{"compound": "wurtzite gallium mononitride", "space_group": "P63mc", "system": "vacancy-As pair (V_Ga–As_N), charge -2, spin 1/2, about Cs symmetry, nucleus: Ga with 4 N at 1.87 to 1.97 Å, 3.38 Å from the atom with the most spin, mean of 2 alike", "method": "HSE06", "remark": "the isotropic part lacks core polarization", "isotropic hf interaction constant a of ⁶⁹Ga [MHz]": -19.9, "axial hyperfine coupling constant b of ⁶⁹Ga (with A∥ = a + 2b) [MHz]": -0.21}